Calculated properties

transition-state theory on optB88-vdW//r2SCAN+rVV10 predicts that the reaction [C2H5O]* + MoCl5 → Cl* + [C2H5O]MoCl4 at a full inhibitor layer of ethanol (bound by EtOH + OH* → C2H5O* + H2O; 4.7 per nm²) on amorphous Ta2O5 with 4.7 OH per 100 Å² of surface (1.27 nm² slab cell, gas phase at 10 Pa) (remark: not checked against measurements; a higher saddle may lie on the way; from a constrained structure, not a true saddle; in the adsorbed product the ligand only bridges to the surface; one patch of a glass that a learned potential made; the products lie above the transition state; the slab has a lower form; the top may be a constrained point on the way into the layer; with estimated vibrations) has a lg(r_net / s⁻¹) per site, competing pathways excluded, T = 250 °C of 3.0, a lg(r_net / s⁻¹) per site, competing pathways excluded, T = 400 °C of 2.2 and a lg(r_net / s⁻¹) per site, competing pathways excluded, T = 550 °C of 1.7.